Simulation summary

Crystal  Symmetry  Case  Functional  Remark  Result
(0001) face of β-Si3N4 bearing 6.0 NH2 and 6.0 NH per 100 Å²  -  reaction N-SiH2(NMe2)* + NH3 → N-SiH2(NH2)* + HNMe2 (co-reactant's ligand exchange; following N-H* + SiH2(NMe2)2 → N-SiH2(NMe2)* + HNMe2; the grafted Si is bonded to one NH of the surface), 1.50 nm² cell  RPBE//r2SCAN+rVV10  r2SCAN+rVV10 missed its lab check on barriers  E(TS) − E(adsorbed reactants) 1.61 eV; E(TS) − E(separated reactants) 1.55 eV; reverse energy barrier from the product state before desorption 1.54 eV
amorphous Ga-Zn oxide (Ga:Zn = 1:2)  -  O atom (bonded to 1 Ga and 3 Zn; 2.93 Å from the defect) at an O vacancy holding one H (charge +1; as H on metal; the missing O was bonded to 1 Ga and 3 Zn; nearest metals Zn at 1.8 Å, Zn at 1.9 Å, Zn at 2.8 Å, Ga at 3.0 Å and Zn at 3.2 Å)  r2SCAN  such values missed their lab check; a learned potential made the glass; includes a lasting rearrangement of the glass  oxygen-17 quadrupolar coupling C_Q 4.44 MHz; asymmetry parameter of the nuclear quadrupole interaction 0.31
Ni(CO)3 adsorbed on Si-terminated NiSi2(111) precovered with 15.6 Ni per nm²  -  1.15 nm² cell  r2SCAN+rVV10//rev-vdW-DF2  the same calculation in rev-vdW-DF2 missed its lab check on clean surfaces; it binds differently on the clean surface  weakening of adsorption relative to the clean surface (positive if weaker) -2.23 eV
rutile TiO2 with 1 Ga for Ti and 1 Cl for O in 16 formula units  -  lowest arrangement found, stress-free, space group Cm, the ideal rutile cell's axes a ≤ b  PBEsol on r2SCAN+rVV10 geometries  not checked against measurements; the rutile cell can't hold a distortion that may lower it  average Born effective charge of Ti along the a axis 5.71 e; average Born dynamical charge of Ti along b 5.71 e; Born effective charge along c averaged over all Ti ions 7.22 e; average Born effective charge of Ga along the a axis 4.02 e; average Born dynamical charge of Ga along b 4.02 e; Born effective charge along c averaged over all Ga ions 4.13 e
Ni30Al45C25 in the amorphous state  -  melt-quenched  PBEsol  some light atoms bonded to each other; not fully relaxed; a learned potential made the glass  DOS at the Fermi level 0.28 states/(eV atom)
H-passivated Si(100)-2×1 surface made up of H–Si–Si–H dimers  -  band of the rock of CH3 bonded to C (mixed with the Hf-N stretch of N bonded to two C and Hf; rock of CH2 bonded to C and N; the lower in wavenumber of 2 such; one mode per cell) at the reacting site after the step Si-H* + Hf(NEt2)4 → Si-Hf(NEt2)3* + HNEt2, 1.2 nm² cell  PBEsol  the product may have lower forms  harm. freq. 580 cm-1
amorphous ternary oxide containing indium and zinc in a mole ratio of 1 to 5  -  In atom (bonded to 5 O; 3.90 Å from the defect) at an O vacancy holding one H (charge +1; as H on metal; the missing O was bonded to 1 In and 3 Zn; nearest metals Zn at 2.0 Å, Zn at 2.2 Å, In at 2.6 Å, Zn at 2.7 Å and Zn at 3.2 Å)  HSE06 on r2SCAN geometries  such values missed their lab check, which had only other elements; a learned potential made the glass  indium-115 quadrupolar coupling C_Q -163 MHz
bare (10-10)-oriented ruthenium surface  -  ordered monolayer of the amine C6H7N (R-NH2 → RNH2*, R = phenyl)  r2SCAN+rVV10 on rev-vdW-DF2 geometries  this kind of calculation missed its lab check; at one density or more, a ring has leant over, and binds through its carbons  more stable of the coverages 3.49 and 4.36 by energy per molecule 3.49 molecules/nm²
H-covered Ge(110)  -  reaction Ga(CH3)3(g) + H* → Ga(CH3)2* + CH4(g) (exchange with a surface group; the two bonds swap partners) at a surface Ge atom, 1.36 nm² cell  transition-state theory on r2SCAN+rVV10  not checked against measurements  log10 of the rate in s⁻¹ per unoccupied site for gas-phase reactant at 1 Torr crossing the barrier at 300 °C -6.0; log10 of the rate in s⁻¹ per unoccupied site for gas-phase reactant at 1 Torr crossing the barrier at 400 °C -5.1; log10 of the rate in s⁻¹ per unoccupied site for gas-phase reactant at 1 Torr crossing the barrier at 500 °C -4.5; lg(k/s⁻¹), adsorbed state → TS, at 300 °C 2.9; lg(k/s⁻¹), adsorbed state → TS, at 400 °C 4.2; lg(k/s⁻¹), adsorbed state → TS, at 500 °C 5.2
amorphous Ga-Zn oxide (Ga:Zn = 2:1)  -  O atom (bonded to 3 Ga; 2.65 Å from the defect) at an O vacancy (charge 0; the missing O was bonded to 2 Ga and 1 Zn; nearest metals Zn at 1.6 Å, Ga at 1.7 Å, Ga at 2.4 Å, Ga at 3.1 Å and Ga at 3.2 Å)  LAK on r2SCAN geometries  such values missed their lab check; a learned potential made the glass  oxygen-17 quadrupolar coupling C_Q 6.36 MHz
hexagonal MoP (molybdenum phosphide)  P-6m2, hexagonal  Mn interstitial migration  PBEsol on r2SCAN geometries  -  m_Mn, lowest-energy state 0.54 μ_B
cubic TaN (tantalum nitride)  Fm-3m, cubic  suspended (110)-oriented film, 1.87 nm in thickness,, 12 atomic layers  r2SCAN  magnetic here, unlike the bulk, perhaps spuriously  N(E_F) 0.279 states/(eV atom)
bare Ti(0001)  -  ordered monolayer of the phosphonic acid C12H27O3P (R-PO(OH)2 → RPO3H* + ½ H2, R = dodecyl), 4.49 molecules per nm², 1 per cell  rev-vdW-DF2  this kind of calculation missed its lab check; r2SCAN+rVV10's magnetism here may be an artefact; without spin, though the layer may be magnetic  monolayer thickness d between the uppermost atoms of the uncoated substrate and of the molecules, neglecting H 15.4 Å
Cl occupying the oxygen site in a-Ga2O3  -  at an O site originally bonded to Ga at 1.86 Å, Ga at 1.86 Å, Ga at 1.89 Å  HISS  a learned potential made the glass; not checked against measurements; one site in one model; one of its charges may have a lower form; may include the glass's own relaxation; includes a lasting rearrangement of the glass  E_c − ε(-/+) 0.24 eV
adsorbate-free AlN(10-10)  -  ordered monolayer of the phosphonic acid C7H9O3P (R-PO(OH)2 → RPO3H* + H*, R = benzyl, H* on a surface anion)  rev-vdW-DF2  this kind of calculation missed its lab check; at one density or more, protons moved, so the layer isn't quite the equation's product; at one density or more, the molecules pull a cation off the surface, and may etch it  grafting density giving the lowest per-molecule energy (of 2.59, 3.24 and 4.32) 2.59 molecules/nm²
the aqueous cleavage of the Si-Si bond of SiH-Si at a corner of a ten-atom cage cut from silicon and capped with H, as on a (111) face (a cluster model of silicon) by water (helped by H3PO4)  -  3 further explicit waters, etchant at 1 mol/L, associative path  ωB97M-V/C-PCM//B3LYP-D4  this method missed its lab check  effective activation Gibbs energy at 25 °C (maximum rise above the lowest preceding minimum, reactants included) 169.6 kJ/mol; lg(k/s⁻¹) per bond from Eyring theory at 25 °C and c(etchant) = 1 mol/L -16.9
amorphous phase of GeO2  -  one N2 molecule, at one cell's lowest site, centred 3.41 Å from the nearest atom of the undisturbed glass, closest contact N to O 3.13 Å, at rest  r2SCAN+rVV10  a learned potential made the glass  molecular Bader charge 0.00 e; intramolecular bond length 1.112 Å; maximum displacement magnitude among the glass matrix atoms 0.03 Å; host strain energy 0.00 eV
reaction Ir(EtCp)(chd)* → Ir(EtCp)* + chd* on Ir(111) precovered with 7.4 O per nm²  -  1.61 nm² cell, chd: 1,3-cyclohexadiene  harmonic transition-state theory on rev-vdW-DF2  this method missed its lab check on clean surfaces' barriers; includes a transfer of charge that depends on the cell, and is probably overstated; an adsorbed state may be short-lived; DFT didn't follow the whole path; may be too fast, as any rise to the separated fragments isn't counted  log10 k_f(200 °C) in s⁻¹ -0.9; log10 k_f(300 °C) in s⁻¹ 1.4; log10 k_f(400 °C) in s⁻¹ 3.0
NiSi(010) (clean surface, Pnma indexing, b = shortest axis)  -  N atom (in C8H24N4Ta; bonded to 2 C and Ta, and to Ni of the surface) of reacted Ta(NMe2)5 (split into C8H24N4Ta (on Ni and Si) and C2H6N (on Ni and Si)), coverage 0.44 per nm²  RPBE ΔSCF on r2SCAN+rVV10 geometries  its lab check passed, but had no case like this; the thin slab distorts; the surface is metastable, as it has a lower form; other products may be lower  N 1s BE (vs. E_F, one-point calibration to experiment) 399.26 eV
GaN (gallium nitride)  -  (Zn(Ga)–Zn(Ga)) defect complex, charge -1, spin 1/2, about Cs symmetry, nucleus: Ga with 4 N at 1.92 to 1.95 Å, 3.7 Å from the atom with the most spin, mean of 2 alike  DD-PBE0 on HSE06 geometries  the isotropic part lacks core polarization  A_iso(⁶⁹Ga) -17.9 MHz; ⁶⁹Ga anisotropic hyperfine parameter b (A∥ = a + 2b) 0.34 MHz
Ga vacancy near the interface of an Al2SiO5 layer on a GaN(0001) substrate  -  4.1 Å into the GaN from interface 2, the N face, (000-1), of GaN against Al2SiO5, at a site bonded to 4 N, Fermi level at the VBM of GaN, against α-Ga  r2SCAN  one site in one model; a nearby site is lower; a lower state of another sort isn't counted; not checked against measurements  formation energy of the defect with charge q = -3 11.71 eV
fluorine substituting for oxygen in amorphous indium gallium zinc oxide (In:Ga:Zn = 1:3:2)  -  Fermi level at the conduction band minimum, against ½F2 and ½O2  HSE06  a learned potential made the glass; not checked against measurements  standard deviation of the formation energy over sites, charge state +1 0.37 eV
m-hafnium oxide  -  (Mg(Hf)–Sc(Hf)) defect complex, charge 0, spin 1/2, about C1 symmetry, nucleus: Hf with 7 O at 2.05 to 2.31 Å, 3.12 Å from the atom with the most spin  PBEsol on HSE06 geometries  the isotropic part lacks core polarization  A_iso(¹⁷⁷Hf) -7.46 MHz; dipolar ¹⁷⁷Hf hyperfine coupling constant T (A∥ = a_iso + 2T) 0.28 MHz
GaP (gallium phosphide)  -  Ru(Ga) defect, charge -1, spin 1, about C3v symmetry, nucleus: Ru with 4 P at 2.27 to 2.32 Å, part of the defect and with the most spin  r2SCAN on HSE06 geometries  not checked against measurements; the ground state is unsure  ¹⁰¹Ru NQCC (eQV_zz/h) 181 MHz
A-lanthanum oxide  -  (N(O)–N(O)) defect complex, charge +3, at a 4-fold site of O, C2h symmetry, local vibrational mode: the only one, mainly a stretch of N-N  r2SCAN  its lab check passed, but had no case like this  harm. freq. 1884 cm-1; harmonic wavenumber ν̃ with both of the defect's nitrogen-14 atoms replaced by nitrogen-15 1821 cm-1
OH-covered wurtzite ZnO(0001) with 5.6 bridging OH groups per nm²  -  reaction OH* + N2H4 → NHNH2* + H2O (surface group's replacement), 1.08 nm² cell  ωB97M-V//r2SCAN+rVV10  not checked against measurements; the polar slab has an unscreened field  overall reaction energy at the best site found, separated reactants to separated products -0.32 eV
rearranged form of amorphous Al2O3 with F  -  one impact of a neutral 50 eV Ar atom, incident along the normal, aimed at a point 0.1 Å from the middle of the widest gap between the top atoms, on a line that passes 0.39 Å from Al 1.4 Å below the top and 1.55 Å from O 0.9 Å below the top, slab at 0 K, depths below the host's highest atom, negative above it  r2SCAN molecular dynamics  the slab is thin for this impact; one trajectory, not a mean; a learned potential made the glass  depth z of the projectile 33.1 fs into the simulation 0.55 Å; depth z of the projectile 52.9 fs into the simulation 0.55 Å; depth z of the projectile 102.1 fs into the simulation -0.05 Å; depth z of the projectile 124.8 fs into the simulation -0.60 Å; depth z of the projectile 146.2 fs into the simulation -1.20 Å; depth z of the projectile 187.4 fs into the simulation -2.46 Å
reaction WO2Cl2(g) + 1/2 CH3CH2OH(g) → W(s) + CO2(g) + 2 HCl(g) + 1/2 H2O(g)  -  -  RPBE//rev-vdW-DF2  this method missed its lab check, putting depositions too far uphill  ZPE-uncorrected reaction energy (electronic energies only) 2.04 eV; ΔG_rxn (200 °C, each gas at 1 bar) 0.69 eV; ΔG_rxn (300 °C, each gas at 1 bar) 0.44 eV; ΔG_rxn (400 °C, each gas at 1 bar) 0.20 eV
OH-terminated α-cristobalite SiO2(101) with 4.9 single Si-OH groups per nm²  -  band of the Si-O stretch of OH bonded to Si (mixed with the bend of OH bonded to Si; the lower in wavenumber of 2 such; one mode per cell) at the reacting site before the step O-HfCl2(OH)* + H2O → O-HfCl(OH)2* + HCl (earlier: HfCl4 binds at O-H and loses Cl as HCl, then H2O replaces the grafted group's Cl with OH, releasing HCl), 1.6 nm² cell  r2SCAN+rVV10  such values missed their lab check in r2SCAN+rVV10  harm. freq. 922 cm-1
HfO2 (monoclinic, (001) orientation) on SiO2 (amorphous)  -  O atom (bonded to 1 H at 0.96 Å, 1 Si at 1.69 Å and 1 Hf at 2.40 Å; bonded to the added H; 1.0 Å into the amorphous SiO2 from the interface) at an O vacancy with added 2 H (charge +4; 0.5 Å into the amorphous SiO2 from the interface) in a stack  r2SCAN ΔSCF on HSE06 geometries  atoms' shifts narrowly missed their lab check; one small model of the interface; atoms move off their sites; the passivant doesn't stay bonded at the defect  change in the same atom's O 1s binding energy on introducing the defect 4.38 eV
a Se vacancy with added H near the interface of amorphous Al2O3 on monolayer WSe2  -  1.6 Å into the monolayer WSe2 from interface 1  r2SCAN+rVV10  one site in one model; one charge is only metastable; the glass itself may hold the carrier; includes a wider rearrangement of the stack; the same calculation in HSE06 missed its lab check  energy separation from the monolayer WSe2 VBM up to the (-1/-2) transition level 1.81 eV
bare (111)-oriented rhodium surface  -  Si atom (in C4H10NSi; bonded to N, and to 3 Rh of the surface) of reacted SiH3(NEt2) (split into C4H10NSi (on Rh) and 3 × H (on Rh)), coverage 1.01 per nm²  r2SCAN on r2SCAN+rVV10 geometries  other products may be lower  ground-state Bader charge of Si 1.83 e; Q_Bader of Si (final state, incl. core-hole charge) 0.91 e; core-hole-induced increase in the adsorbate's Bader electron count (overestimates CT) 1.75